InGeS$_{3}$ (P$\bar{3}$1m) was studied in DFT-HSE06, where its calculated least direct gap equals 2.65 eV and its calculated band gap with spin-orbit coupling equals 1.91 eV.
Ra$_{3}$MnSn$_{2}$O$_{9}$ (P$\bar{3}$m1) was studied in DFT-HSE06, where its calculated least direct gap equals 1.90 eV and its calculated band gap with spin-orbit coupling equals 1.71 eV.
Within DFT-r2SCAN, caesium pyrosulfate (C2/c) is found to have a calculated least direct gap of 6.00 eV.
Na2MgNpS4 (P2/m) was studied in DFT-r2SCAN, where its calculated least direct gap equals 1.44 eV and its calculated band gap with spin-orbit coupling equals 1.26 eV.
Within DFT-HSE06, K$_{2}$PoCl$_{8}$ (C2/m) is found to have a calculated least direct gap of 4.11 eV, a calculated band gap with spin-orbit coupling of 3.18 eV and a calculated least direct gap with spin-orbit coupling of 3.21 eV.
Within DFT-HSE06, V$_{3}$BrCl$_{7}$ (Cm) is found to have a calculated least direct gap of 1.09 eV.
Within DFT-HSE06, ordered NaIn$_{1.5}$Ga$_{0.5}$Br$_{3}$ (C2/m) is found to have a calculated least direct gap of 2.20 eV and a calculated band gap with spin-orbit coupling of 2.11 eV.
Within DFT-HSE06, MgMnTaO6 (P42nm) is found to have a calculated least direct gap of 0.20 eV.